First-principles data

Q: What does r2SCAN meta-GGA give for Zr2TaRu (Imm2)?
A: The plasma energy ħω_p is 4.40 eV, the Fermi-surface rms average of v_F is 4.21 ×10⁵ m/s, the figure of merit ρ_0λ is 11.5 ×10⁻¹⁶ Ω m², the minimum plasma frequency is 3.03 eV, the largest principal value of ω_p is 5.23 eV and the electrical resistivity times electron mean free path (ρ·λ) for transport along the best axis is 8.20 ×10⁻¹⁶ Ω m².

Task: estimate the r2SCAN+rVV10 result for BaAg2ScSe4 (I222).
Answer: plasma energy ħω_p 2.14 eV, Fermi-surface rms average of v_F 4.19 ×10⁵ m/s, figure of merit ρ_0λ 47.0 ×10⁻¹⁶ Ω m², minimum plasma frequency 1.95 eV, largest principal value of ω_p 2.47 eV and electrical resistivity times electron mean free path (ρ·λ) for transport along the best axis 34.9 ×10⁻¹⁶ Ω m²